DFT results

Calculations on NbScSrBaO$_{6}$ (space group Cm, #8) with HLE16 (remark: doubtful) yield a hole effective mass m$_{h}$* harmonically averaged over directions of 2.328 m_e.
With DFT (LDA), we obtain for Sc$_{2}$Se$_{3}$ (space group R$\bar{3}$c, #167) a hole effective mass m$_{h}$* harmonically averaged over directions of 0.253 m_e, a G$_{VRH}$ of 31.47 GPa, an aggregate Young's modulus Y (VRH) of 83.08 GPa, a stiffness matrix element C11 of 109.5 GPa and a stiffness matrix element C12 of 56.34 GPa.
With DFT (r2SCAN), we obtain for ordered LuTa$_{0.5}$Nb$_{0.5}$O$_{4}$ (space group I$\bar{4}$, #82) a hole effective mass m$_{h}$* harmonically averaged over directions of 2.044 m_e and a max. Γ phonon freq. (computed cell) of 816.1 cm^-1.
Calculations on Pt$_{2}$SnS$_{4}$Se$_{2}$ (space group P3m1, #156) with MVS yield a hole effective mass m$_{h}$* harmonically averaged over directions of 1.330 m_e.
With DFT (LDA), we obtain for NaPt2Se3 (space group R-3m) a hole effective mass m$_{h}$* harmonically averaged over directions of 0.511 m_e.
With DFT-PBEsol, we obtain for ZnCd$_{2}$BeSe$_{4}$ (space group R3m, #160) a hole effective mass m$_{h}$* harmonically averaged over directions of 0.251 m_e, a G$_{VRH}$ of 20.81 GPa, an aggregate Young's modulus Y (VRH) of 55.79 GPa, a stiffness matrix element C11 of 83.64 GPa and a stiffness matrix element C12 of 40.45 GPa.
With DFT (r2SCAN), we obtain for Ba$_{3}$STe$_{2}$ (space group P$\bar{3}$m1, #164) a hole effective mass m$_{h}$* harmonically averaged over directions of 0.510 m_e, a G$_{VRH}$ of 19.87 GPa, an aggregate Young's modulus Y (VRH) of 50.01 GPa, a stiffness matrix element C11 of 58.72 GPa and a stiffness matrix element C12 of 19.64 GPa.
Calculations on ordered Mg$_{0.5}$Zn$_{0.5}$Se (space group Pmma, #51) with MS2 (remark: doubtful) yield a hole effective mass m$_{h}$* harmonically averaged over directions of 0.356 m_e.
With DFT (r2SCAN), we obtain for Pb$_{3}$SO$_{4}$I$_{2}$ (space group Amm2, #38) (remark: doubtful) a hole effective mass m$_{h}$* harmonically averaged over directions of 1.175 m_e.
With DFT-PBEsol, we obtain for ordered K$_{2}$NaAs$_{0.5}$P$_{0.5}$ (space group P$\bar{6}$m2, #187) a hole effective mass m$_{h}$* harmonically averaged over directions of 0.741 m_e, a G$_{VRH}$ of 11.26 GPa, an aggregate Young's modulus Y (VRH) of 27.90 GPa, a stiffness matrix element C11 of 36.31 GPa and a stiffness matrix element C12 of 12.07 GPa.
With WC, we obtain for Y$_{2}$CS (space group R3m, #160) (remark: doubtful: the gap is so narrow that the bands may be inverted) a hole effective mass m$_{h}$* harmonically averaged over directions of 0.236 m_e.
Calculations on HgZn3Se3Te (space group R3m) with r2SCAN+rVV10 yield a hole effective mass m$_{h}$* harmonically averaged over directions of 0.193 m_e.